Q: What does RPBE ΔSCF on r2SCAN+rVV10 geometries give for an F atom (bonded to H, and to Mo of the surface) of intact adsorbed HF on clean (110) surface of molybdenum (surface coverage 0.89 nm⁻²) (remark: not checked against measurements; at best metastable, as a reacted form is lower)?
A: The core-level F 1s binding-energy shift (relative to F bonded to H in gaseous HF, after adding the adsorbate-free surface's work function) is -3.83 eV.

Task: estimate the harmonic transition-state theory on RPBE//rev-vdW-DF2 result for CH$_3$C(C)NC* → CH$_2$C(C)NC* + H* on Co/Si-terminated CoSi(100).
Answer: log10 of the forward rate constant in s⁻¹ (200 °C) 3.7, log10 of the forward rate constant in s⁻¹ (300 °C) 5.2, log10 of the forward rate constant in s⁻¹ (400 °C) 6.3 and log10 of the backward rate constant in s⁻¹ (300 °C, per site at unit coverages) 9.5

Q: What does HSE06 on r2SCAN geometries give for the recoil ejection of Cl from the surface of H-terminated Si(100)-(2×1) (one H per dimer atom) after addition of 1.7 HCl per nm² (chlorine at the very top of the slab, attached through 1 Cl–Si bond, recoiling perpendicularly outward, 0 K, 1.18 nm² cell) (remark: the same calculation in r2SCAN missed its lab check on differences between elements' cohesive energies)?
A: The frozen-atom removal energy (to take neutral Cl far away with every atom frozen) is 4.10 eV.

Task: estimate the rev-vdW-DF2 result for Al(CH$_3$)$_2$Cl$_2$* → Al(CH$_3$)$_2$Cl* + Cl* on the Al-terminated θ-CuAl$_2$(001) surface.
Answer: Al-Cl distance in the transition state (breaking bond) 3.73 Å, magnitude of the transition state's imaginary frequency (rigid slab) 43 cm-1, net Bader charge on the adsorbate in the transition state -1.21 e and zero-point correction to the forward barrier -0.01 eV

Task: estimate the PW6B95-D3(BJ)//ωB97X-D3(BJ) result for the gas-phase ligand exchange Cu(Me-amd) + Zn(C2H5)2 → Cu(C2H5) + Zn(Me-amd)(C2H5) (Me-amd: N,N'-dimethylacetamidinate) (remark: not checked against measurements).
Answer: reaction enthalpy at 298 K -35.3 kJ/mol

Q: What does HSE06 give for the O site occupied by Cl in a stack of amorphous SiO$_2$ between two W(110) contacts with an extra 1.8 O per nm² (distance to the outermost electrode plane 2.2 Å, interface 1, neighbours: 1 Si, 2 W, sheet density 8.8×10¹³ cm⁻²) (remark: one site in one model; the defect moves or rebonds away from this site)?
A: The number of Bader electrons that the electrode gains from the defect is -0.15 and the Bader charge of the Cl atom is -0.61 e.

Q: What does ωB97X-D3(BJ) give for the reactant complex of the gas-phase protolysis WH2Cp2 + HCOOH → WH2(HCOO)Cp + CpH (singlet state)?
A: The W-C distance (bond that the reaction breaks) is 2.23 Å, the W-C Mayer bond order (bond that the reaction breaks) is 2.50, the H-O distance (bond that the reaction breaks) is 1.00 Å, the H-O Mayer bond order (bond that the reaction breaks) is 0.88, the W-O distance (bond that the reaction forms) is 3.68 Å and the W-O Mayer bond order (bond that the reaction forms) is 0.00.

Q: What does r2SCAN with semicore states give for an O atom (bonded to 2 Ga and 1 Zn at 1.80 to 1.99 Å) in non-crystalline Ga-Zn oxide of metal composition Ga:Zn = 2:1 (undefected host, quenched structure no. 2) (remark: such values missed their lab check; a learned potential made the glass)?
A: The quadrupole coupling C_Q of ¹⁷O is 6.25 MHz.